compound, space group, method, result
Eu2Be2SiO7, P-421m, r2SCAN, conduction-band effective mass 12.00 m_e
PbPdNpO6, P-31c, r2SCAN, closest Pd–O contact distance 2.01 Å; closest Np–O contact distance 2.07 Å; closest Pb–O contact distance 2.51 Å